DFT results

Calculations on cubic RuYb (space group Pm$\bar{3}$m) with DFT-r2SCAN yield an unscreened Drude ħω_p of 6.49 eV, a first (lowest) plasmon energy of 12.04 eV, a LSPR quality factor −ε′/ε″ (λ = 633 nm) of 0.58, a solar absorptance at zero transmittance of 32 %, a visible light transmission (VLT) through a 10 nm film of 37 % and an average interband contribution to Im(ε) in the 800–2500 nm range of 29.